Simulation summary

- Lu2MgSe4 (lutetium magnesium selenide) (space group Fd-3m): r2SCAN+rVV10 enthalpy of formation -1.9 eV per atom
- Ti-Ga-Sn compound Ti4GaSn (space group P-6m2): r2SCAN+rVV10 enthalpy of formation -0.4 eV per atom
- Ba3SrZn2W2O12 (space group R3m): DFT-r2SCAN enthalpy of formation -2.7 eV per atom
- La2Ir3Ge5 (lanthanum iridium germanide) (space group Ibam): DFT-r2SCAN enthalpy of formation -0.8 eV per atom
- PNF2 (space group Cmc2_1): optB86b-vdW enthalpy of formation -1.8 eV per atom
- (CH7N4)2(C3H2N8) (space group P2_1): DFT-r2SCAN enthalpy of formation 0.0 eV per atom
- MnGaGe (manganese gallium germanide) (space group P4/nmm): DFT-r2SCAN enthalpy of formation -0.1 eV per atom
- titanium(III) oxyfluoride (TiOF) (space group P4/mmm): r2SCAN+rVV10 enthalpy of formation -3.4 eV per atom
- HfTeSe4 (space group P2/m): r2SCAN+rVV10 enthalpy of formation -0.8 eV per atom
- Sc3Ir2 (space group I4/mmm): DFT-r2SCAN enthalpy of formation -0.9 eV per atom
- Ni2Mn3O8 (nickel manganese oxide) (space group C2/m): DFT-HSE06 enthalpy of formation -1.6 eV per atom
- Ag2HgGeTe2Se2 (space group C2): DFT-r2SCAN enthalpy of formation -0.2 eV per atom
- silicon monotelluride (SiTe) (space group P-3m1): rev-vdW-DF2 enthalpy of formation 0.1 eV per atom
- Cs-Na-Au compound Cs8NaAu6 (space group R-3): DFT-PBEsol enthalpy of formation -0.1 eV per atom
- Ta-Nb-Mo compound Ta5Nb5Mo2 (space group C2/m): DFT-r2SCAN enthalpy of formation -0.1 eV per atom
- wurtzite zinc telluride (space group P6_3mc): HSEsol enthalpy of formation -0.6 eV per atom [measured: ZnTe (F-43m): formation enthalpy -119.3 kJ/mol (298 K)]